Crystal & Case & Theory & a$_{iso}$(¹⁴N) [MHz] & ¹⁴N anisotropic hyperfine constant b (A∥ = a + 2b) [MHz] & ¹⁴N nuclear quadrupole coupling constant [MHz] & Spin density integrated over the atom's Voronoi cell [electrons] \\
\hline
hexagonal gallium nitride & Al–Li defect pair (AlGa–LiGa), charge 0, spin 1, about C1 symmetry, nucleus: N with 3 Ga at 1.95 Å and 1 Li at 2.32 Å, with the most spin, mean of 2 alike & PBEsol on HSE06 geometries & 7.27 & 10.8 & 1.59 & 0.488 \\